* single Co adatom at a close-packed step on the Cu(100) surface: transition-state theory on r²SCAN+rVV10 (remark: this method missed its lab check on barriers) rate per path of hopping along the step's foot (25 °C) 1.2e+06 s⁻¹, rate per path of hopping along the step's foot (100 °C) 2.5e+07 s⁻¹, rate per path of hopping along the step's foot (250 °C) 7.7e+08 s⁻¹, rate per path of hopping along the step's foot (400 °C) 5.2e+09 s⁻¹
* single Ir adatom at a B-type step on Ir(111) with W in every other edge site: transition-state theory on r²SCAN+rVV10 (remark: this method missed its lab check on barriers; the added element's arrangement is assumed) rate per path of hopping along the step's foot (25 °C) 1.3e-09 s⁻¹, rate per path of hopping along the step's foot (100 °C) 2.4e-05 s⁻¹, rate per path of hopping along the step's foot (250 °C) 1.7 s⁻¹, rate per path of hopping along the step's foot (400 °C) 830 s⁻¹